{"formula": "AuAg9In2", "sg": "Cmmm", "case": "+1.6% uniaxial strain along [100]", "xc": "r²SCAN", "maximum first-shell In–neighbour separation r_max [angstrom]": 2.996, "average transverse strain [%]": -0.539}
{"formula": "InGa₂AlSb₄", "sg": "Cm, #8", "case": "at 1.5 gigapascals", "xc": "PBEsol", "maximum first-shell In–neighbour separation r_max [angstrom]": 2.781, "volumetric change [%]": -2.852}
{"formula": "In₆SbBi₅", "sg": "Pmm2, #25", "case": "(001) biaxial strain, ε = +1%", "xc": "PBE", "maximum first-shell In–neighbour separation r_max [angstrom]": 3.932, "strain perpendicular to the (001) plane [%]": -1.299}
{"formula": "In4Al2P3Sb3", "sg": "Cm", "case": "+3% biaxial strain in the (001) plane", "xc": "PBEsol", "maximum first-shell In–neighbour separation r_max [angstrom]": 2.833, "strain perpendicular to the (001) plane [%]": -1.834}
{"formula": "InGa₃Al₂N₆", "sg": "Cm, #8", "case": "ε_[010] = -1%, uniaxial", "xc": "r²SCAN", "maximum first-shell In–neighbour separation r_max [angstrom]": 2.126, "average transverse strain [%]": 0.244}
{"formula": "ordered In₀.₅Al₀.₅N", "sg": "Cm, #8", "case": "ε_[100] = -1.5%, uniaxial", "xc": "LDA", "maximum first-shell In–neighbour separation r_max [angstrom]": 2.151, "average transverse strain [%]": 0.436}
{"formula": "beta-NaFeO2-type lithium indium diselenide", "case": "(010) biaxial strain, ε = -3%", "xc": "PBEsol", "maximum first-shell In–neighbour separation r_max [angstrom]": 2.583, "strain perpendicular to the (010) plane [%]": 3.592}
{"formula": "In₂B₃N₅", "sg": "Fmm2, #42", "case": "at 1.5 gigapascals", "xc": "rev-vdW-DF2", "maximum first-shell In–neighbour separation r_max [angstrom]": 2.061, "volumetric change [%]": -3.170}
{"formula": "In3NP2", "sg": "Pm", "case": "-2.4% biaxial strain in the (001) plane", "xc": "r²SCAN", "remark": "doubtful: the result may have an error that comes from the set-up or the analysis", "maximum first-shell In–neighbour separation r_max [angstrom]": 2.549}
{"formula": "InAlAsSb", "sg": "Pmm2, #25", "case": "ε_[001] = +1.2%, uniaxial", "xc": "PBEsol", "maximum first-shell In–neighbour separation r_max [angstrom]": 2.779, "average transverse strain [%]": -0.403}
{"formula": "In4P3As", "sg": "Cm", "case": "+1% biaxial strain in the (010) plane", "xc": "PBEsol", "maximum first-shell In–neighbour separation r_max [angstrom]": 2.643, "strain perpendicular to the (010) plane [%]": -0.678}
{"formula": "ScInSiGeO₇", "sg": "P1, #1", "case": "(001) biaxial strain, ε = -1.2%", "xc": "PBEsol", "maximum first-shell In–neighbour separation r_max [angstrom]": 2.286, "strain perpendicular to the (001) plane [%]": 1.211}